Simulation summary

N-type conduction in WMo₂Te₂Se₄ (P3m1, no. 156) was studied in r2SCAN with spin–orbit coupling (remark: The undoped crystal's own electrons and holes change the coefficient by 10 μV/K or more up to 10¹⁸ per cm³ at 600 K and up to 10¹⁹ at 900 K, and the second set's often at heavier doping and lower temperature too. Those values hang on the gap, and on giving electrons and holes the same relaxation time. r2SCAN usually makes a gap too narrow. HSE06 gives these bands a gap of 0.69 eV), where its maximum power factor divided by relaxation time at 300 K equals 8.8 ×10¹⁰ W/(m K² s), its maximum power factor divided by relaxation time at 600 K equals 19 ×10¹⁰ W/(m K² s) and its maximum power factor divided by relaxation time at 900 K equals 28 ×10¹⁰ W/(m K² s).

Within HSE06 with spin–orbit coupling, holes in BaPbF6 (R-3) (remark: The holes are so heavy that they may hop rather than move in bands, which the calculation assumes) is found to have a maximum power factor divided by relaxation time at 300 K of 23 ×10¹⁰ W/(m K² s), a maximum power factor divided by relaxation time at 600 K of 24 ×10¹⁰ W/(m K² s) and a maximum power factor divided by relaxation time at 900 K of 24 ×10¹⁰ W/(m K² s).

P-type transport in κ-Ga₂O₃ was studied in HSE06 with spin–orbit coupling (remark: The holes are so heavy that they may hop rather than move in bands, which the calculation assumes), where its maximum power factor divided by relaxation time at 300 K equals 8.4 ×10¹⁰ W/(m K² s), its maximum power factor divided by relaxation time at 600 K equals 9.6 ×10¹⁰ W/(m K² s) and its maximum power factor divided by relaxation time at 900 K equals 10 ×10¹⁰ W/(m K² s).

Within r2SCAN with spin–orbit coupling, holes in Cd4SiS6 (Cc) is found to have a maximum power factor divided by relaxation time at 300 K of 11 ×10¹⁰ W/(m K² s).

Within HSE06 with spin–orbit coupling, p-type transport in K₂Zn(H₂P₂O₇)₂·2H₂O (P-1, no. 2) (remark: The holes are so heavy that they may hop rather than move in bands, which the calculation assumes) is found to have a maximum power factor divided by relaxation time at 300 K of 4.6 ×10¹⁰ W/(m K² s), a maximum power factor divided by relaxation time at 600 K of 5.0 ×10¹⁰ W/(m K² s) and a maximum power factor divided by relaxation time at 900 K of 4.9 ×10¹⁰ W/(m K² s).

P-type transport in In₂TiO₅ (Pnma, no. 62) was studied in HSE06 with spin–orbit coupling, where its maximum power factor divided by relaxation time at 300 K equals 19 ×10¹⁰ W/(m K² s), its maximum power factor divided by relaxation time at 600 K equals 23 ×10¹⁰ W/(m K² s) and its maximum power factor divided by relaxation time at 900 K equals 25 ×10¹⁰ W/(m K² s).

N-type conduction in SrY₂Si₂S₈ (Cc, no. 9) was studied in HSE06 with spin–orbit coupling, where its maximum power factor divided by relaxation time at 300 K equals 9.0 ×10¹⁰ W/(m K² s), its maximum power factor divided by relaxation time at 600 K equals 9.3 ×10¹⁰ W/(m K² s) and its maximum power factor divided by relaxation time at 900 K equals 9.1 ×10¹⁰ W/(m K² s).

Within r2SCAN with spin–orbit coupling, n-type conduction in Sb₂S₃ (C2/m, no. 12) is found to have a maximum PF/τ at 300 K with a Seebeck coefficient of at least 100 μV/K in magnitude of 7.1 ×10¹⁰ W/(m K² s).

N-type conduction in BaNiN₃ (C2/m, no. 12) was studied in HSE06 with spin–orbit coupling, where its maximum power factor divided by relaxation time at 300 K equals 8.4 ×10¹⁰ W/(m K² s), its maximum power factor divided by relaxation time at 600 K equals 15 ×10¹⁰ W/(m K² s) and its maximum power factor divided by relaxation time at 900 K equals 19 ×10¹⁰ W/(m K² s).

Within HSE06 with spin–orbit coupling, p-type transport in vacancy-ordered double perovskite Rb₂PdBr₆ is found to have a maximum power factor divided by relaxation time at 300 K of 19 ×10¹⁰ W/(m K² s), a maximum power factor divided by relaxation time at 600 K of 45 ×10¹⁰ W/(m K² s) and a maximum power factor divided by relaxation time at 900 K of 59 ×10¹⁰ W/(m K² s).

P-type transport in Aurivillius-phase Bi₂W₂O₉ (Pbcn, no. 60) was studied in r2SCAN with spin–orbit coupling, where its maximum power factor divided by relaxation time at 600 K equals 19 ×10¹⁰ W/(m K² s) and its maximum power factor divided by relaxation time at 900 K equals 23 ×10¹⁰ W/(m K² s).

N-type conduction in YP₅ (P2₁/m, no. 11) was studied in HSE06 with spin–orbit coupling, where its maximum PF/τ at 600 K with a Seebeck coefficient of at least 100 μV/K in magnitude equals 10 ×10¹⁰ W/(m K² s) and its maximum PF/τ at 900 K with a Seebeck coefficient of at least 100 μV/K in magnitude equals 20 ×10¹⁰ W/(m K² s).

P-type transport in Ba₆Mg₇F₂₆ (Immm, no. 71) was studied in HSE06 with spin–orbit coupling (remark: The holes are so heavy that they may hop rather than move in bands, which the calculation assumes), where its maximum power factor divided by relaxation time at 300 K equals 4.3 ×10¹⁰ W/(m K² s), its maximum power factor divided by relaxation time at 600 K equals 3.9 ×10¹⁰ W/(m K² s) and its maximum power factor divided by relaxation time at 900 K equals 4.4 ×10¹⁰ W/(m K² s).

Electrons in In4Se3 (Pnnm) was studied in r2SCAN with spin–orbit coupling (remark: The undoped crystal's own electrons and holes change the coefficient by 10 μV/K or more up to 10¹⁸ per cm³ at 600 K and up to 10¹⁹ at 900 K, and the second set's often at heavier doping and lower temperature too. Those values hang on the gap, and on giving electrons and holes the same relaxation time. r2SCAN usually makes a gap too narrow. HSE06 gives these bands a gap of 0.59 eV), where its maximum power factor divided by relaxation time at 300 K equals 5.5 ×10¹⁰ W/(m K² s), its maximum power factor divided by relaxation time at 600 K equals 18 ×10¹⁰ W/(m K² s) and its maximum power factor divided by relaxation time at 900 K equals 34 ×10¹⁰ W/(m K² s).

N-type conduction in anti-Ruddlesden-Popper Ba₄Bi₂O was studied in r2SCAN with spin–orbit coupling (remark: The undoped crystal's own electrons and holes change the coefficient by 10 μV/K or more up to 10¹⁸ per cm³ at 600 K and up to 10¹⁹ at 900 K, and the second set's often at heavier doping and lower temperature too. Those values hang on the gap, and on giving electrons and holes the same relaxation time. r2SCAN usually makes a gap too narrow. HSE06 gives these bands a gap of 0.48 eV), where its maximum power factor divided by relaxation time at 600 K equals 16 ×10¹⁰ W/(m K² s) and its maximum power factor divided by relaxation time at 900 K equals 30 ×10¹⁰ W/(m K² s).

P-type transport in β-K₂Te₂ was studied in r2SCAN with spin–orbit coupling (remark: The undoped crystal's own electrons and holes change the coefficient by 10 μV/K or more up to 10¹⁹ per cm³ at 900 K, and the second set's often at heavier doping and lower temperature too. Those values hang on the gap, and on giving electrons and holes the same relaxation time. r2SCAN usually makes a gap too narrow. HSE06 gives these bands a gap of 1.19 eV), where its maximum power factor divided by relaxation time at 600 K equals 8.2 ×10¹⁰ W/(m K² s) and its maximum power factor divided by relaxation time at 900 K equals 13 ×10¹⁰ W/(m K² s).